Computed values

Q: What does DFT (r2SCAN) give for the Σ3 (112) twin boundary in B20 CoSi?
A: The minimum Co-Co distance is 2.35 Å, the shortest Co–Si interatomic distance is 2.16 Å and the minimum Si-Si distance is 2.56 Å.

Task: estimate the DFT (r2SCAN) result for the Σ67 (337)[1-10] symmetric tilt grain boundary in fluorite CoSi2 (remark: a lower structure may exist; may depend on the cell's size).
Answer: minimum Co-Co distance 2.45 Å, shortest Co–Si interatomic distance 2.18 Å and minimum Si-Si distance 2.25 Å

Task: estimate the rev-vdW-DF2 result for α-dicobalt silicide (remark: a lower electronic state may exist).
Answer: minimum Co-Co distance 2.475 Å, minimum Co-Si distance 2.282 Å and minimum Si-Si distance 3.083 Å